Task: estimate the PBEsol result for RbNaLi2O2 (#31).
Answer: longest distance from Na to its first shell of neighbours 2.509 Å

Task: estimate the SevenNet-l3i5 (machine-learned potential) result for AlInCu2 (P2/m) (remark: doubtful: it relaxed to a cell whose proportions differ from the given one's by over 8%).
Answer: volume 15.7 Å³ per atom

Q: What does PBEsol give for Ag2AuSn (#156)?
A: The volume is 18.9 Å³ per atom.

Q: What does LDA give for ZnAl (#166) (+3% biaxial strain in the (0001) plane)?
A: The volume is 15.1 Å³ per atom.

Task: estimate the SevenNet-0 (machine-learned potential) result for Sr2SnNbO6 (#123).
Answer: shear modulus (Hill average) 69.87 GPa, Young's modulus (Hill average) 179.8 GPa, elastic constant C11 275.4 GPa, elastic constant C12 65.06 GPa, elastic constant C13 76.53 GPa and elastic constant C33 276.3 GPa

Q: What does LDA give for ZrSnGeSi3N8 (#160) (+2.4% uniaxial strain along [0001])?
A: The hole mass (harmonic mean over directions) is 0.354 m_e.

Task: estimate the PBEsol result for ScGaAl2N4 (Cm) (-4.5% uniaxial strain along [010]).
Answer: hole mass (harmonic mean over directions) 1.106 m_e, energy relative to the unstrained cell 20.28 meV/atom and uniaxial stress, positive in tension -12.65 GPa

Task: estimate the MACE-MPA-0 (machine-learned potential) result for AuLiGa (#216).
Answer: longitudinal speed of sound in a polycrystal 2.613 km/s, transverse speed of sound in a polycrystal 0.782 km/s and elastic Debye temperature 98.77 K

Q: What does LDA give for a free-standing 2D crystal of CoO2 (+3.2% uniaxial strain in its plane, at right angles to a shortest lattice vector, other dimensions held)?
A: The density of states within about 0.2 eV of the Fermi level is 0.822 states/eV per atom.

Q: What does GFN1-xTB (tight binding) give for ordered Ga0.75Al0.25N (#8) (+1% biaxial strain in the (100) plane)?
A: The energy relative to the unstrained cell is 1.684 meV/atom and the mean in-plane stress, positive in tension is 2.066 GPa.

Task: estimate the PBEsol result for ordered Sc0.5In0.5N (#166) (+2.4% biaxial strain in the (0001) plane, other dimensions held).
Answer: calculated band gap 1.80 eV

Task: estimate the B3LYP result for Sc2GaAl2Sb5 (#8).
Answer: calculated band gap 1.82 eV

Task: estimate the PW91 result for Mg5Au (#155).
Answer: density of states within about 0.2 eV of the Fermi level 0.314 states/eV per atom

Q: What does PBEsol give for Y2InGaO6 (#164)?
A: The volume is 14.0 Å³ per atom.

Q: What does PET-OMat-S+D3(BJ) (machine-learned potential) give for Sn2SiGeO8 (#47) (-0.5% biaxial strain in the (001) plane)?
A: The energy relative to the unstrained cell is 0.955 meV/atom and the mean in-plane stress, positive in tension is -2.909 GPa.

Q: What does r2SCAN+rVV10 give for ZrMoTi2Si4 (#25) (remark: doubtful: it includes the strain energy of another functional's geometry)?
A: The energy of formation is -0.43 eV per atom.

Task: estimate the PBEsol result for SiHfO4 (#125).
Answer: mean distance to the nearest neighbour 1.756 Å, lattice constant a 5.027 Å, lattice constant c 4.503 Å and mean distance from the Si site to its 6 nearest neighbours 1.968 Å

Q: What does GW (G0W0@PBEsol) give for AlBN2 (#156)?
A: The calculated band gap is 5.44 eV.

Q: What does rSCAN give for a free-standing 2D crystal of BiScTe3 (remark: doubtful)?
A: The electron affinity is 3.85 eV.

Task: estimate the PBE result for Ag3CuIn8 (#21).
Answer: volume 22.6 Å³ per atom

Task: estimate the PBE result for Lu2Fe9Ni3Sb7 (#174).
Answer: net moment 0.94 μB per atom

Q: What does MACE-MPA-0 (machine-learned potential) give for IrCoNiSi6 (#107)?
A: The energy of formation is -0.46 eV per atom.

Q: What does HSE06@PBE give for LaAgO2 (#166) (-1% uniaxial strain along [0001])?
A: The calculated band gap is 4.23 eV.

Q: What does PBE give for Ga3YN4 (#38)?
A: The hole mass (harmonic mean over directions) is 1.306 m_e.

Task: estimate the PBE0@PBE result for a free-standing 2D crystal of Zn2PI (on the lattice of Zn2PBr).
Answer: calculated smallest direct gap 2.874 eV

Task: estimate the r2SCAN result for ordered Hf0.75Zr0.25O2 (#115).
Answer: lattice constant a 3.571 Å, lattice constant c 10.38 Å, density 9.471 g/cm³ and mean distance to the nearest neighbour 2.058 Å

Task: estimate the r2SCAN+rVV10 result for In2AsN (#115) (-2% biaxial strain in the (001) plane).
Answer: energy relative to the unstrained cell 5.448 meV/atom and mean in-plane stress, positive in tension -1.907 GPa

Task: estimate the r2SCAN result for YSc4InN6 (#38) (+1.2% biaxial strain in the (001) plane).
Answer: lattice constant a 4.671 Å, lattice constant b 11.46 Å, lattice constant c 6.476 Å, density 4.479 g/cm³, mean distance to the nearest neighbour 2.151 Å and shortest distance from In to its first shell of neighbours 2.221 Å

Q: What does PET-OMAD-S (machine-learned potential) give for In2VPO8 (#38) (+3.6% biaxial strain in the (001) plane, other dimensions held)?
A: The energy relative to the unstrained cell is 22.76 meV/atom and the mean in-plane stress, positive in tension is 7.122 GPa.

Q: What does PBEsol give for Cs4LiFeBr8 (#123) (+4.5% biaxial strain in the (001) plane, other dimensions held)?
A: The largest spin moment on one atom is 2.579 μB, the energy relative to the unstrained cell is 7.761 meV/atom and the mean in-plane stress, positive in tension is 0.623 GPa.

Q: What does rVV10 give for CuBi2LaSe5 (#156) (on the lattice of CuBi2InSe5)?
A: The calculated smallest direct gap is 0.272 eV.

Q: What does r2SCAN give for Cd6SeSTe4 (P3) (-2.4% uniaxial strain along [1-100])?
A: The volume is 32.1 Å³ per atom.